According to r2SCAN's bands fitted to HSE06's (with spin-orbit coupling), YBiBr6 [P312, no. 149] (temperature: 300, bands: hse06, carriers: holes, doping: 19) has an E_CBM − E_VBM of the bands used (HSE06+SOC) of 3.18 eV.
At the r2SCAN's bands fitted to HSE06's (with spin-orbit coupling) level, GeSeS [Cc, no. 9] (temperature: 300, bands: hse06, carriers: holes, doping: 19) shows an E_CBM − E_VBM of the bands used (HSE06+SOC) of 3.10 eV.
According to r2SCAN's bands fitted to HSE06's (with spin-orbit coupling), sulvanite-type copper niobium selenide has an E_CBM − E_VBM of the bands used (HSE06+SOC) of 2.23 eV.
At the r2SCAN's bands fitted to HSE06's (with spin-orbit coupling) level, iodine(I) chloride (ICl) [P21/c, no. 14] shows an E_CBM − E_VBM of the bands used (HSE06+SOC) of 2.58 eV.